We ran HSE06 on the (001) surface of ZrNiSi in P4/nmm (19.0 Å film) and found that its work function Φ is 3.11 eV.
We ran GGA-PBEsol on a (100)-oriented film of RuRh4Pt4 (about 8 Å thick (on the ordered crystal's own axes), with Ni for the outermost Pt) and found that its work function Φ is 4.64 eV.
We ran r²SCAN on a neutral Ta-on-Hf antisite (site 2 of 2) in a sheet of Hf3TaSe8 (36-atom cell) and found that its work function Φ is 5.11 eV.
We ran GGA-PBEsol on a sheet of BiIn3Te6 and found that its work function Φ is 4.36 eV.